Within transition-state theory on r²SCAN+rVV10, the reaction [C2H5O]* + Hf(OtBu)4 → OtBu* + [C2H5O]Hf(OtBu)3 (Hf(OtBu)4 = tetrakis(tert-butoxo)hafnium) at a full inhibitor layer of ethanol (bound by EtOH → C2H5O* + ½ H2; 5.7 per nm²) on clean Ru(0001) (lateral cell area 1.57 nm², under 10 Pa of gas) (remark: not checked against measurements; from a constrained structure, not a true saddle; with estimated vibrations) is found to have a log10 of the pre-exponential factor for the reaction from the adsorbed state in s⁻¹ at 250 °C of 11.8 and a log10 of the rate constant from the adsorbed state in s⁻¹ at 250 °C of -25.0.

Within transition-state theory on r²SCAN+rVV10, the reaction O-H* + Ru(chd)(CO)3 → O-Ru(CO)3(chd·H)* (Ru(chd)(CO)3 = tricarbonyl(1,3-cyclohexadiene)ruthenium) at a full inhibitor layer of butylphosphonic acid (bound by BuPO3H2 + OH* → PC4H10O3* + H2O; 3.4 per nm²) on amorphous SiO₂ with 4.1 OH/nm² (lateral cell area 1.45 nm², under 10 Pa of gas) (remark: not checked against measurements; from a constrained structure, not a true saddle; one patch of a glass that a learned potential made; the slab has a lower form; with estimated vibrations) is found to have a log10 of the pre-exponential factor for the reaction from the adsorbed state in s⁻¹ at 250 °C of 12.5 and a log10 of the rate constant from the adsorbed state in s⁻¹ at 250 °C of -36.6.

Within transition-state theory on r²SCAN+rVV10, the reaction Ru(tmm)(CO)3 → Ru(tmm)(CO)3* (between the inhibitors; Ru(tmm)(CO)3 = tricarbonyl(trimethylenemethane)ruthenium) at a full inhibitor layer of butanal (bound by butanal → C4H7O* + ½ H2; 4.0 per nm²), less one molecule per cell, on clean W(110) (lateral cell area 1.48 nm², under 10 Pa of gas) (remark: not checked against measurements; from a constrained structure, not a true saddle; the inhibitors move aside, over an unknown barrier; the top may be a constrained point on the way into the layer; with estimated vibrations) is found to have a log10 of the pre-exponential factor for the reaction from the adsorbed state in s⁻¹ at 250 °C of 13.5 and a log10 of the rate constant from the adsorbed state in s⁻¹ at 250 °C of 4.0.

The reaction Ru(tmm)(CO)3 → Ru(tmm)(CO)2* + CO* (Ru(tmm)(CO)3 = tricarbonyl(trimethylenemethane)ruthenium) at a full inhibitor layer of methanesulfonic acid (bound by MeSO3H → CH3SO3* + ½ H2; 5.4 per nm²) on clean Cu(111) (lateral cell area 1.48 nm², under 10 Pa of gas) was studied in transition-state theory on r²SCAN+rVV10 (remark: not checked against measurements; a higher saddle may lie on the way; a surface atom is drawn up, over an unknown barrier; an unconfirmed saddle; the inhibitors move aside, over an unknown barrier; the reference layer relaxed to a lower form; with estimated vibrations), where its log10 of the pre-exponential factor for the reaction from the adsorbed state in s⁻¹ at 250 °C equals 13.0 and its log10 of the rate constant from the adsorbed state in s⁻¹ at 250 °C equals -6.6.

Within transition-state theory on r²SCAN+rVV10, the reaction O-H* + Ru(EtCp)2 → O-Ru(EtCp)* + EtCpH (Ru(EtCp)2 = bis(ethylcyclopentadienyl)ruthenium) at a full inhibitor layer of ethanol (bound by EtOH + OH* → C2H5O* + H2O; 5.9 per nm²) on amorphous HfO₂ with 6.7 OH/nm² (lateral cell area 1.19 nm², under 10 Pa of gas) (remark: not checked against measurements; from a constrained structure, not a true saddle; one patch of a glass that a learned potential made; with estimated vibrations) is found to have a log10 of the pre-exponential factor for the reaction from the adsorbed state in s⁻¹ at 250 °C of 12.5 and a log10 of the rate constant from the adsorbed state in s⁻¹ at 250 °C of -52.8.

Within transition-state theory on r²SCAN+rVV10, the reaction Ru(PhEt)(Et-chd) → Ru(PhEt)* + Et-chd* (Ru(PhEt)(Et-chd) = (1-ethyl-1,4-cyclohexadiene)(ethylbenzene)ruthenium) at a full inhibitor layer of butanethiol (bound by BuSH → C4H9S* + ½ H2; 5.6 per nm²) on bare TiN(100) surface (lateral cell area 1.78 nm², under 10 Pa of gas) (remark: not checked against measurements; from a constrained structure, not a true saddle; its electronic state is in doubt; the inhibitors move aside, over an unknown barrier; the reference layer relaxed to a lower form; with estimated vibrations) is found to have a log10 of the pre-exponential factor for the reaction from the adsorbed state in s⁻¹ at 250 °C of 13.9 and a log10 of the rate constant from the adsorbed state in s⁻¹ at 250 °C of -67.3.

The reaction O-[C4H12NSi]* + MoOF4 → O-MoOF3* + [C4H12NSi]F at a full inhibitor layer of bis(dimethylamino)dimethylsilane (bound by SiMe2(NMe2)2 + H* → SiC4H12N* + C2H7N; 1.8 per nm²) on amorphous Al₂O₃ with 7.2 OH/nm² (lateral cell area 1.11 nm², under 10 Pa of gas) was studied in transition-state theory on r²SCAN+rVV10 (remark: not checked against measurements; from a constrained structure, not a true saddle; one patch of a glass that a learned potential made; other bonds change too; the slab has a lower form; with estimated vibrations), where its log10 of the pre-exponential factor for the reaction from the adsorbed state in s⁻¹ at 400 °C equals 13.2 and its log10 of the rate constant from the adsorbed state in s⁻¹ at 400 °C equals -0.1.

The reaction [C4H7O2]* + Ru(EtCp)2 → EtCp* + [C4H7O2]Ru(EtCp) (Ru(EtCp)2 = bis(ethylcyclopentadienyl)ruthenium) at a full inhibitor layer of butanoic acid (bound by nPrCOOH + NH2* → C4H7O2* + NH3; 4.3 per nm²) on amorphous Si3N4 with 4.3 NH2 and 4.3 NH per nm² (1.16 nm² cell, gas at 10 Pa) was studied in transition-state theory on r²SCAN+rVV10 (remark: not checked against measurements; from a constrained structure, not a true saddle; its edge-sharing tetrahedra may be unusually reactive; one patch of a glass that a learned potential made; the slab has a lower form; with estimated vibrations), where its log10 of the pre-exponential factor for the reaction from the adsorbed state in s⁻¹ at 250 °C equals 12.9 and its log10 of the rate constant from the adsorbed state in s⁻¹ at 250 °C equals -66.9.

The reaction TaCl5 → TaCl4* + Cl* at a full inhibitor layer of aniline (bound by aniline → C6H6N* + ½ H2; 2.6 per nm²) on clean Mo(110) (lateral cell area 1.54 nm², under 10 Pa of gas) was studied in transition-state theory on r²SCAN+rVV10 (remark: not checked against measurements; an unconfirmed saddle; the inhibitors move aside, over an unknown barrier; with estimated vibrations), where its log10 of the pre-exponential factor for the reaction from the adsorbed state in s⁻¹ at 400 °C equals 13.2 and its log10 of the rate constant from the adsorbed state in s⁻¹ at 400 °C equals -0.9.